We ran r²SCAN on a defect pair of substitutional Hf on the Zr site and substitutional Mg on the Zr site (Hf_Zr–Mg_Zr) in monoclinic ZrO2 (net charge 0 e) (remark: such values missed their lab check, which had only other elements) and found that its initial-state Zr 3d binding-energy shift from the perfect crystal (one atom 4.2 Å from the defect's centre) is -0.21 eV, its initial-state Zr 3d binding-energy shift from the perfect crystal (one atom 4.5 Å from the defect's centre) is 0.06 eV and its initial-state Zr 3d binding-energy shift from the perfect crystal (one atom 4.6 Å from the defect's centre) is -0.08 eV.